Computed values

Crystal, System, Theory, Remark, Result
C₂H₆ adsorbate on a hydroxylated monoclinic HfO₂(001) surface with a bridging OH coverage of 7.6 per nm², "coverage 0.95 per nm², intact", ωB97M-V//r²SCAN+rVV10, not checked against measurements, "energy of adsorption, negative when adsorption is favorable -0.36 eV"
"HfCp(NMe2)3 adsorbed on GaN(0001), with OH on three in four of the top Ga atoms and H2O on the rest", "coverage 0.95 per nm², intact", ωB97M-V//r²SCAN+rVV10, "not checked against measurements; the slab has an unscreened polarization field; the surface is metastable, as it has a lower form", "energy of adsorption, negative when adsorption is favorable -0.86 eV"
Si₃H₈ on Co/Si-terminated CoSi(100) with 13.7 preadsorbed Si atoms per nm², 1.17 nm² cell, rev-vdW-DF2, this method missed its lab check on clean surfaces, Ead (negative = bound) -0.58 eV
SiH2I2 adsorbed on Ru/Si-terminated CsCl-type RuSi(110) precovered with 6.2 CO per nm², 0.97 nm² cell, optB88-vdW//rev-vdW-DF2, the same calculation in rev-vdW-DF2 missed its lab check on clean surfaces; it may split as it lands, Ead (negative = bound) -0.95 eV; ΔΔE_ads vs. clean surface (positive = weaker binding) 0.77 eV
TiCl₄ adsorbed on the H-precovered Si-terminated C54-TiSi₂(111) surface (17.6 H/nm²), 1.36 nm² cell, RPBE//rev-vdW-DF2, the same calculation in rev-vdW-DF2 missed its lab check on clean surfaces; the surface itself rearranges; the layer has a lower arrangement that the search missed; the search may have missed a lower arrangement of the layer; may include a further rebuilding of the surface, Ead (negative = bound) 0.37 eV
"N₂O on Si₀.₅Ge₀.₅(100)-(2×1):Cl, one Cl on every dimer atom", "coverage 0.82 per nm², intact", ωB97M-V//r²SCAN+rVV10, "not checked against measurements; one random arrangement of the alloy; at best metastable, as a reacted form is lower in r2SCAN+rVV10", "energy of adsorption, negative when adsorption is favorable -0.33 eV"
CH3I adsorbed on Mo/Si-terminated tetragonal MoSi2(110), -, optB88-vdW//rev-vdW-DF2, the same calculation in rev-vdW-DF2 missed its lab check, "Ead (negative = bound) -1.05 eV; ΔE_form with CH₄, HI and H₂ gases as the energy reference -0.42 eV"
HCl adsorbed on Cl-precovered (11.4 nm⁻²) Al-terminated Al₃Ti(110), 1.4 nm² cell, rev-vdW-DF2, this method missed its lab check on clean surfaces; the surface itself rearranges; the layer rearranges into a lower form than its reference; an adsorbed state may be short-lived; the layer has a lower arrangement that the search missed; may include a further rebuilding of the surface, Ead (negative = bound) -0.26 eV; ΔΔE_ads vs. clean surface (positive = weaker binding) -0.01 eV